First-principles data

r²SCAN gives TiPtGe [P-43m, cubic] a mean atomic volume of 18.3 Å3/atom.
r²SCAN predicts that Sr2Au10AlGa [P-4m2, tetragonal] (-1% [001] uniaxial strain) (remark: doubtful) has an E_strain of 0.917 meV/atom.
PET-OMat-S (machine-learned potential) gives W2Ru7Co [P3m1] (+4.5% shear strain between [1-100] and [0001]) an E_strain of 10.32 meV/atom and a τ_shear of 5.189 GPa.
r2SCAN+rVV10 gives Li2Ba7Sn2P12O40 [P-1] a mean atomic volume of 14.2 Å3/atom.
r²SCAN predicts that Nb5Ir7 [Pmm2, orthorhombic] (-2.4% [010] uniaxial strain) has a lattice constant a of 2.849 Å, a b-axis lattice constant of 13.38 Å, a c-axis lattice parameter of 4.866 Å, a density ρ of 16.20 g cm⁻³, an average nearest-neighbor distance ⟨dNN⟩ of 2.720 Å and a d_min(Ir–first shell) of 2.690 Å.
HSE06+D3(BJ) predicts that C12H16HgN2S8 [C2/m, monoclinic] (remark: doubtful) has a hole effective mass mh* harmonically averaged over directions of 2.462 m₀.
GGA-PBEsol predicts that Fe3Ir2PdNi6 [Pmm2, orthorhombic] has a mean atomic volume of 11.7 Å3/atom.
HSE06 gives CaB4O7 [Cmcm, orthorhombic] (+3.6% biaxial strain in (001), no Poisson relaxation) a theoretical E_gap of 8.26 eV.
HSE06 gives IrAsTe [Pca21, orthorhombic] a mean atomic volume of 19.6 Å3/atom.
sX-LDA predicts that C6H14F2N2O10Sn2 [P-1, triclinic] (P = 2 GPa) has a theoretical E_gap of 3.48 eV.
SevenNet-l3i5 (machine-learned potential) predicts that Mo2Co5Rh [Amm2, orthorhombic] has a formation energy of -0.10 eV atom⁻¹.
r2SCAN-L gives CaMn2Sn2 [I4/mmm, tetragonal] (remark: not the ground state; doubtful: it includes the strain energy of another functional's geometry) a formation energy of -0.18 eV atom⁻¹.